compound	symmetry	case	method	remark	result	experimental value
Y₂ScAlO₆	R-3, No. 148	-0.8% [0001] uniaxial strain	LDA	-	energy difference ΔE with respect to the unstrained lattice 0.559 meV atom⁻¹; uniaxial stress (tension positive) -2.074 GPa	-
MgPtPd₂	P4/mmm, No. 123	-	RPA@r2SCAN	-	formation enthalpy -0.54 eV per atom	-
Sr₂VNbO₆	C2/m, No. 12	ferromagnetic order	HSE06	-	total magnetic moment per atom 0.20 Bohr magnetons per atom	-
Cr₂Cu₃Ge	P6₃/mmc, No. 194	-	r²SCAN	not the ground state	D_calc 7.424 g/cm^3; mean nearest-neighbour distance 2.545 Å; a-axis lattice constant 4.888 Å; lattice parameter c 7.939 Å; average of the 16 shortest interatomic distances from the Cr site 2.890 Å	-
AgCu4CoSn2	Pmm2	-	optPBE-vdW	-	total magnetic moment per atom 0.10 Bohr magnetons per atom	-
Ca₂LaNbO₆	C2/m, No. 12	-	evGW@r2SCAN	-	calculated energy gap 5.35 eV	-
BaAg₂GeSSe₃	Cm, No. 8	-	PBEsol	-	mean atomic volume 25.1 Å³/atom	-
CdTiN₂	I-42d, No. 122	keeping the ZnTiN₂ lattice	PBEsol	-	mean nearest-neighbour distance 1.914 Å; average of the 4 shortest interatomic distances from the Cd site 2.114 Å	-
Hf₂AuAs₄	P-4m2, No. 115	-	PET-MAD-S 1.6 (machine-learned potential)	without LO-TO splitting	highest-frequency Γ mode without LO–TO splitting 239 cm-1	-
ReNiSn	F-43m, No. 216	keeping the MnNiSn lattice	PET-OMat-S (machine-learned potential)	-	Hill-averaged shear modulus GH 43.18 GPa; VRH-averaged elastic modulus E 118.7 GPa; c11 218.8 GPa; c12 125.9 GPa; c44 41.15 GPa; Hill-averaged Poisson ratio 0.374	-
CuAgCdSiSe₂Te₂	C2, No. 5	-	PET-OMat-S (machine-learned potential)	-	formation enthalpy -0.26 eV per atom	-
Ti₆Sb₂O	C2/m, No. 12	-	PBEsol	-	Debye characteristic temperature from elastic data 344.6 K	-
Pd3Fe	P63/mmc	-	r²SCAN	-	total magnetic moment per atom 1.06 Bohr magnetons per atom	Pd3Fe (phase not stated): saturation moment per atom = 1.09 μB (atomically ordered, extrapolated to 0 K and infinite field, magnetic induction)
Cd₂Al₂S₂Se₃	P-3m1, No. 164	-	HSE06+D3(BJ)	doubtful: it includes the strain energy of another functional's geometry	formation enthalpy -0.90 eV per atom	-
Fe₂S₃ (iron(III) sulfide)	R-3, No. 148	-	BEEF-vdW	-	formation enthalpy -0.37 eV per atom	-
Cd₃S₂Te	Cm, No. 8	-	HSE06	-	mean atomic volume 28.6 Å³/atom	-
BaCaTe₂	P4/mmm, No. 123	keeping the BaSrTe₂ lattice	PET-OMAD-S (machine-learned potential)	-	Hill-averaged shear modulus GH 17.47 GPa; VRH-averaged elastic modulus E 42.97 GPa; c11 48.76 GPa; c12 23.09 GPa; c13 7.95 GPa; c33 63.00 GPa	-
ScPtCuGa	F-43m, No. 216	-	HSE12s	-	calculated energy gap 0.00 eV	-
C₄H₅BrN₂O	P-1, No. 2	-2% (001) biaxial strain	r2SCAN+D3(BJ)	-	calculated energy gap 4.14 eV	-
Ba₂NiI	P2₁/m, No. 11	keeping the Sr₂NiI lattice	HSE06	-	calculated energy gap 0.00 eV	-
Co₂Pt₅Ni₃	C2/m, No. 12	+1.6% (001) biaxial strain	EAM (force field)	-	mean atomic volume 12.9 Å³/atom	-
AgC6F5	Cmcm	+1.12% shear strain between [001] and [100]	G0W0+BSE	doubtful: the k-points may have missed a band edge, or a crossing of bands	binding energy of the first direct exciton 1.359 eV	-
Ca₂PdH₄	I4/mmm, No. 139	-	PBEsol	-	harmonic average of the effective mass of holes over crystal directions 0.891 m_e; Hill-averaged shear modulus GH 32.50 GPa; VRH-averaged elastic modulus E 80.80 GPa; c11 104.8 GPa; c12 21.48 GPa	-
Hf₂S₂SeTe	Cm, No. 8	at 4 GPa	HSE06+D3(BJ)	doubtful	calculated direct gap Eg,dir 0.496 eV	-